Compound; System; Theory; Remark; d(C–C) at the saddle point for the bond being cleaved [Å]; ν_imag of the transition state (magnitude, slab frozen) [cm⁻¹]; Bader charge on the adsorbate in the transition state (net) [e]; E_ZPE(TS) − E_ZPE(IS) [eV]
the reaction CHCC(O)CHC* → CCHCO* + CHC* on Ir(211); -; rev-vdW-DF2; -; 1.98; 475; -0.83; -0.09
CCC* + C* formation from the star isomer of C4* on the (111) surface of rhodium; star-C4: three bare carbon atoms around a fourth; rev-vdW-DF2; -; 2.17; 358; -1.00; -0.06
the reaction chain-C6* → 2 CCC* on Al/Ir-terminated IrAl(110); chain-C6: a chain of bare carbon atoms; rev-vdW-DF2; -; 2.36; 441; -1.98; -0.05
surface dissociation step C₂H₄(ad) → 2 CH₂(ad) on ruthenium(10-15); -; rev-vdW-DF2; -; 2.06; 454; -0.50; -0.09
CHCC* → CH* + C2* on O-precovered, Si-terminated CoSi₂(111) (8.1 O/nm²); lateral cell area: 1.12 nm²; rev-vdW-DF2; "the layer has a lower arrangement that the search missed; the barrier may be too high, as the path starts above the reactants' lowest state; the surface itself rearranges; counts from the reactant's rearranged layer; the top may be too high, as its layer is in a higher form than the reactant's; the search may have missed a lower arrangement of the layer; may include a further rebuilding of the surface"; 2.07; 303; -2.67; -0.05
C6* (chain) → CCCC* + C2* on Si-terminated NbSi₂(10-12); chain-C6: a chain of bare carbon atoms; rev-vdW-DF2; -; 2.07; 447; -5.38; -0.09
CCC* + C* formation from the star isomer of C4* on the (321) surface of molybdenum; star-C4: three bare carbon atoms around a fourth; rev-vdW-DF2; -; 1.87; 413; -2.77; -0.08
the reaction cyclo[CCCHCHCH]* → CCHCHCHC* on Si-terminated NiSi2(111); -; rev-vdW-DF2; -; 2.40; 196; -1.68; -0.09